Simulation summary

V11Co (Immm) by r²SCAN -> DOS near E_F (about ±0.4 eV) 1.233 states/eV per atom
Sn2Ge5C (Pm, No. 6) by LDA -> DOS near E_F (about ±0.4 eV) 0.163 states/eV per atom
V5B2C (I4/mcm, No. 140), B_{i}^{×}, 32-atom cell by HSE06 -> DOS near E_F (about ±0.4 eV) 0.242 states/eV per atom
La2ScPt3Si4 (lanthanum scandium platinum silicide) (P-4m2, No. 115), V_{La}^{×}, 30-atom cell by HSE12 -> DOS near E_F (about ±0.4 eV) 0.349 states/eV per atom
V3Mo5N8 (vanadium molybdenum nitride) (P2/m, No. 10), Vac_{Mo}^{×} (site 1 of 4), 32-atom cell by r2SCAN+SOC -> DOS near E_F (about ±0.4 eV) 0.405 states/eV per atom
Sr-Ag-Zn compound Sr2Ag3Zn (Fmmm, No. 69), Na_{Sr} (next to 8 Ag and 4 Zn), 1 in 12 by HSE06 -> DOS near E_F (about ±0.4 eV) 0.419 states/eV per atom
CsCl-type IrAl, Pb_{Ir}, 1 in 16 by SCAN -> DOS near E_F (about ±0.4 eV) 0.326 states/eV per atom
Zr-Pt compound Zr3Pt4 (R-3, No. 148) by TM -> DOS near E_F (about ±0.4 eV) 0.656 states/eV per atom
Ge2Si2C (Cm, No. 8) by r2SCAN+SOC -> DOS near E_F (about ±0.4 eV) 0.038 states/eV per atom
Co2C (cobalt carbide) (Pnnm, No. 58) by WC -> DOS near E_F (about ±0.4 eV) 1.041 states/eV per atom
ZrSnS2Te2 (P-3m1, No. 164), V_{Zr}^{×}, 24-atom cell by rev-vdW-DF2 -> DOS near E_F (about ±0.4 eV) 0.357 states/eV per atom
Ta-V-Sn compound Ta3V4Sn (P4/mmm, No. 123), Vac_{Ta}^{×} (site 3 of 3), 32-atom cell by HSE06 -> DOS near E_F (about ±0.4 eV) 0.808 states/eV per atom
NbWS2Se2 (P3m1), neutral W interstitial, 48-atom cell by LDA -> DOS near E_F (about ±0.4 eV) 0.472 states/eV per atom
Sc-Ag-Cu-Ga compound Sc4AgCu2Ga (R-3m, No. 166), Pd_{Ag}, 1 in 4 by r²SCAN -> DOS near E_F (about ±0.4 eV) 0.699 states/eV per atom
Co-Al compound Co5Al3 (Cmmm, No. 65) by r²SCAN -> DOS near E_F (about ±0.4 eV) 0.465 states/eV per atom, spin polarization near E_F -16.01 %, maximum site-projected spin moment 2.136 μ_B
TiCrIr6 (P-6m2), Ni substituting for Ir (site 2 of 2), 1 in 18 by HSE06 -> DOS near E_F (about ±0.4 eV) 0.416 states/eV per atom